Computed values

Within DFT (PBEsol), a BaZnO$_{2}$(11-22) slab (P3$_{1}$21, #152) is found to have a surface energy of 0.86 J/m2.
Within DFT (r2SCAN), Na14Cd3Sb4O20 (P1) is found to have a shear modulus of 42 GPa and a Young's modulus of 108 GPa.
Within DFT (r2SCAN), Hf$_{12}$O$_{23}$ (Cm, #8) is found to have a shear modulus of 45 GPa and a Young's modulus of 125 GPa.
KTiON (I2$_{1}$2$_{1}$2$_{1}$, #24) was studied in G₀W₀@r2SCAN, where its calculated least direct gap by G0W0 with spin-orbit coupling equals 4.07 eV and its calculated excess of the least direct gap over the band gap by G0W0 with spin-orbit coupling equals 0.01 eV.
Within DFT (r2SCAN), FeCoBe$_{4}$ (F-43m, #216) is found to have a density of 4.86 g/cm³, an energy above competing phases of 2 meV/atom, a cohesive energy of 4.32 eV/atom and a states at Fermi level of 0.35 per eV per atom.
Within r2SCAN+rVV10, Na$_{6}$Mg(SO$_{4}$)$_{4}$ (P1, #1) is found to have an energy above competing phases of 29 meV/atom.
an α-YAl$_{3}$(0001) slab was studied in DFT (r2SCAN), where its surface energy equals 1.40 J/m2.
AgNiO2 (P21/m) was studied in DFT (r2SCAN), where its formation energy equals -0.76 eV/atom.